Simulation summary

Q: What does optB86b-vdW give for In3Al2N3P2 (Cm) (remark: doubtful: it includes the strain energy of another functional's geometry)?
A: The ΔE_f is -0.39 eV atom⁻¹.